{"formula": "Al3GaAs2PSb", "sg": "Cm, monoclinic", "xc": "PET-OMat-S (machine-learned potential)", "frequency of the lowest Γ-point optical mode (negative values denote imaginary frequencies) [1/cm]": 75.74}
{"formula": "AlIn5N6", "sg": "P3m1, trigonal", "xc": "r²SCAN", "frequency of the lowest Γ-point optical mode (negative values denote imaginary frequencies) [1/cm]": 50.69, "Tr(κ_L)/3 at 300 K [W/m·K]": 50.09, "lattice thermal conductivity κ_⊥ (normal to c) at 300 K [W/m·K]": 58.81, "average lattice thermal conductivity of the isotopically pure crystal at 300 K [W/m·K]": 50.42}
{"formula": "BiBa4As3O10", "sg": "P1, triclinic", "xc": "GGA-PBEsol", "frequency of the lowest Γ-point optical mode (negative values denote imaginary frequencies) [1/cm]": 40.31, "relative permittivity ε_r (electronic contribution, averaged over directions)": 4.574, "static refractive index n(0) averaged over directions": 2.139}
{"formula": "Al3InP2Sb2", "sg": "Cm, monoclinic", "case": "[010]–[001] shear strain: +2.25%", "xc": "LDA", "frequency of the lowest Γ-point optical mode (negative values denote imaginary frequencies) [1/cm]": 44.67}
{"formula": "chalcopyrite AlAgS2", "xc": "GGA-PBEsol", "frequency of the lowest Γ-point optical mode (negative values denote imaginary frequencies) [1/cm]": 34.90, "relative permittivity ε_r (electronic contribution, averaged over directions)": 6.144, "static refractive index n(0) averaged over directions": 2.479, "Δn (n_e − n_o)": -0.070, "observed": "refractive index 2.3 (chalcopyrite)"}
{"formula": "cubic ZrMnF6", "case": "-0.5% equibiaxial strain in (001)", "xc": "GGA-PBEsol", "frequency of the lowest Γ-point optical mode (negative values denote imaginary frequencies) [1/cm]": -33.49}
{"formula": "BaLaTe2", "sg": "R-3m", "xc": "SevenNet-0 (machine-learned potential)", "frequency of the lowest Γ-point optical mode (negative values denote imaginary frequencies) [1/cm]": 56.80}
{"formula": "rhombohedral Sb", "sg": "R-3m", "case": "+1.5% biaxial strain in the (10-10) plane", "xc": "r²SCAN", "frequency of the lowest Γ-point optical mode (negative values denote imaginary frequencies) [1/cm]": 110.0}
{"formula": "Zn6S5Te", "sg": "Cm, monoclinic", "case": "[010] axis strained uniaxially by +1%", "xc": "PET-OMat-S (machine-learned potential)", "frequency of the lowest Γ-point optical mode (negative values denote imaginary frequencies) [1/cm]": 44.61}
{"formula": "CoGe2N2S2", "sg": "C2/m, monoclinic", "case": "P = 2 GPa", "xc": "rVV10", "frequency of the lowest Γ-point optical mode (negative values denote imaginary frequencies) [1/cm]": 133.1}
{"formula": "orthorhombic CuSrO2", "case": "P = 2.5 GPa", "xc": "GGA-PBEsol", "frequency of the lowest Γ-point optical mode (negative values denote imaginary frequencies) [1/cm]": 79.15}
{"formula": "Pb3SnSSe3", "sg": "R3m, rhombohedral", "xc": "PET-OMat-S (machine-learned potential)", "frequency of the lowest Γ-point optical mode (negative values denote imaginary frequencies) [1/cm]": 15.31}